Crystal & Case & Functional & Remark & Result \\
\hline
Si-N bond-breaking step in wet etching of hydrogen-rich nitride or polysilazane by water alone (cluster model SiH(NH2)2-NHSiH3) & in neat water with 3 additional explicit waters, associative route & DLPNO-CCSD(T)/CBS//B3LYP-D4 plus ωB97M-V/SMD solvation & this method missed its lab check; ωB97M-V's Si-N barriers are far below those from measured etch rates & Gibbs energy barrier at 25 °C (largest rise from the reactants or any minimum reached first) 83.1 kJ/mol; log10 of the Eyring rate per bond in s⁻¹ (25 °C, in pure water) -1.8 \\
rutile TiO2 with 1 Ba for Ti and 2 interstitial H in 16 formula units & lowest arrangement found, stress-free, space group P1, the ideal rutile cell's axes a ≤ b & DFT (LDA) & not checked against measurements; the rutile cell is partly reconstructed; the rutile cell can't hold a distortion that may lower it; undoped rutile TiO2 comes out much too soft; includes local shifts around the defects & mean polar displacement of Ti along a 0.061 Å; mean polar displacement of Ti along b 0.048 Å; mean polar displacement of Ti along c 0.018 Å \\
amorphous Al2O3 surface bearing 7.2 OH groups per nm² & reaction O-H* + WCl5 → O-WCl4* + HCl at a full inhibitor layer of bis(dimethylamino)dimethylsilane (bound by SiMe2(NMe2)2 + H* → SiC4H12N* + C2H7N; 1.8 per nm²), 1.11 nm² surface unit cell & r2SCAN+rVV10 & not checked against measurements; one patch of a glass that a learned potential made; the slab has a lower form & reaction energy (from the separated reactants to the adsorbed products) -1.14 eV; reaction energy (from the separated reactants to the separated products) -1.06 eV \\
low-density a-InGaZnO4 (ρ = 4.75 g/cm³) & O atom (bonded to 2 Ga and 1 Zn at 1.85 to 2.04 Å), defect-free, melt-quenched sample 1 & HSE06 on r2SCAN geometries & such values missed their lab check; a learned potential made the glass & quadrupole coupling C_Q of ¹⁷O 4.43 MHz \\
M-phase (P21/c) ZrO2 (100) film with 6 layers of metal ions and vacuum on both sides & H2O coverage of 4 per 28 Å² on each side & HSE06 on r2SCAN+rVV10 geometries & not checked against measurements; some molecules are loosely bound and turn easily; sensitive to the arrangement of H; the k-mesh can miss a band edge & ionisation energy (face with the higher vacuum level) 8.53 eV; ionisation energy (face with the lower vacuum level) 8.44 eV; electron affinity (face with the higher vacuum level) 3.20 eV; electron affinity (face with the lower vacuum level) 3.11 eV; computed band gap (counting any surface states) 5.33 eV \\
clean monoclinic HfO2(-111) surface & ligand transfer O* + CF4 → O-CF3* + F*, which hands F to a top Hf atom (originally bonded to 6 O), surface unit cell of 1.31 nm² & RPBE//r2SCAN+rVV10 & not checked against measurements & activation barrier (from the adsorbed state) 1.98 eV; transition-state energy (relative to the separated reactants) 2.26 eV; reverse barrier 3.33 eV; overall barrier (largest rise from any state to a later one) 2.26 eV \\
gaseous Ir(Me-amd)(C2H4)2 & name: (N,N'-dimethylacetamidinato)bis(ethylene)iridium & ωB97X-D3(BJ) & - & Hirshfeld charge on the Ir atom 0.20 e; Hirshfeld charge on the N,N'-dimethylacetamidinato ligand -0.04 e; Hirshfeld charge on each ethylene ligand -0.08 e \\
H–N bond cleavage in adsorbed NH on Rh(211), leaving H* and N* & - & rev-vdW-DF2 & not checked against measurements & reaction energy (each species adsorbed separately) -0.13 eV \\